Computed values

Crystal & Symmetry & Case & Method & Result \\
\hline
In4GaP4As & I-4m2 & (100) surface, 4.1 Å film & PBEsol & mean nearest-neighbour distance 2.446 Å; film thickness (nucleus to nucleus) 3.262 Å; shortest nearest-neighbor distance 2.285 Å \\
Ru$_5$Nb(1 0 0) surface & Cmmm & 5.7 Å thin film & r2SCAN & mean nearest-neighbour distance 2.628 Å; film thickness (nucleus to nucleus) 3.752 Å; shortest nearest-neighbor distance 2.606 Å \\
AlLa$_6$Sb$_2$(10$\bar{1}$0) surface & P$\bar{6}$2m & 14.7 Å thin film & r2SCAN & mean nearest-neighbour distance 3.214 Å; film thickness (nucleus to nucleus) 13.05 Å; shortest nearest-neighbor distance 3.119 Å \\
YZnSn2 & - & (100) film, about 9 Å thick, with Ge for the outermost Sn & PBEsol & mean nearest-neighbour distance 2.732 Å; distance between the outermost atomic planes 6.263 Å; substituent–host NN distance in the slab 2.451 Å \\
TcCaF$_6$(0 0 1) surface & Fm$\bar{3}$m & 8.3 Å thin film & r2SCAN & mean nearest-neighbour distance 1.960 Å; film thickness (nucleus to nucleus) 8.145 Å; shortest nearest-neighbor distance 1.832 Å \\
Li6UO6 & R-3m & (10-11) surface, 10.3 Å film & HSE06 & mean nearest-neighbour distance 1.925 Å; film thickness (nucleus to nucleus) 8.534 Å; shortest nearest-neighbor distance 1.877 Å \\
AlCu$_2$Ca(11$\bar{2}$0) surface & R3m & 8.3 Å thin film & r2SCAN & mean nearest-neighbour distance 2.555 Å; film thickness (nucleus to nucleus) 6.534 Å; shortest nearest-neighbor distance 2.406 Å \\
SnCuSb$_2$(1 1 0) surface & I$\bar{4}$2d & 6.5 Å thin film & r2SCAN & mean nearest-neighbour distance 2.590 Å; film thickness (nucleus to nucleus) 5.182 Å; shortest nearest-neighbor distance 2.485 Å \\
NiFe$_2$Mn(11$\bar{2}$0) surface & P3m1 & 7.3 Å thin film & r2SCAN & mean nearest-neighbour distance 2.436 Å; film thickness (nucleus to nucleus) 7.107 Å; shortest nearest-neighbor distance 2.398 Å \\
C14 TiCr2 & P63/mmc & (10-10) surface, 4.2 Å film & r2SCAN & mean nearest-neighbour distance 2.350 Å; film thickness (nucleus to nucleus) 2.610 Å; shortest nearest-neighbor distance 2.109 Å \\
Ga$_2$MgTe$_4$(1 0 1) surface & I$\bar{4}$2m & 5.4 Å thin film & HSE06 & mean nearest-neighbour distance 2.552 Å; film thickness (nucleus to nucleus) 4.375 Å; shortest nearest-neighbor distance 2.475 Å \\
Y5InTe4 & - & (001) film, about 9 Å thick (on the ordered crystal's own axes), with Al for the outermost In & PBEsol & mean nearest-neighbour distance 2.964 Å; distance between the outermost atomic planes 6.423 Å; substituent–host NN distance in the slab 2.931 Å \\